crystal, space group, system, theory, remark, formation energy [eV]
ordered K3OCl0.5Br0.5, Cmmm, "neutral helium interstitial, 30-atom cell, from the pure elements", r2SCAN meta-GGA, -, 0.2
Si15C, Cmm2, "neutral carbon self-interstitial, 32-atom cell, Si-rich", MS0, doubtful: it includes the strain energy of another functional's geometry, 1.3
Ga2NAs, Pm, "neutral vacant gallium site (site 3 of 6), 24-atom cell, from the pure elements", HSE06 hybrid DFT, doubtful: it includes the strain energy of another functional's geometry, 2.3
CaRh3O4, Pm-3n, "neutral vacant oxygen site, 32-atom cell, from the pure elements", HSE06 hybrid DFT, doubtful: it includes the strain energy of another functional's geometry, 3.7
USb, Fm-3m, "neutral Sb interstitial, 32-atom cell, Sb-rich", DFT (PBEsol), -, 2.6
InGa2AsSb2, Pm, "neutral vacant arsenic site (next to 4 Ga), 24-atom cell, from the pure elements", DFT (PBEsol), -, 2.5
Au4Ag, I4/mmm, "neutral silver self-interstitial, 25-atom cell, Ag-rich", DFT-LDA, doubtful: it includes the strain energy of another functional's geometry, 3.0
La3Rh2Pt7, C2/m, "neutral vacant platinum site (6-fold site), 36-atom cell, from the pure elements", r2SCAN meta-GGA, -, 2.1
SrAs, P-6m2, "neutral vacant strontium site (site 2 of 2), 32-atom cell, As-rich", r2SCAN+D3(BJ), -, 2.3
LaMn2Al2C, P4/mmm, "neutral vacant manganese site, 24-atom cell, from the pure elements", mBEEF, doubtful: it includes the strain energy of another functional's geometry, 1.4
Zn5Se4Te, Imm2, "neutral Zn interstitial, 30-atom cell, from the pure elements", DFT (PBEsol), -, 2.4
ordered HfSnS3.5Se0.5, P3m1, "neutral vacant hafnium site (site 1 of 2), 36-atom cell, from the pure elements", rev-vdW-DF2, -, 7.2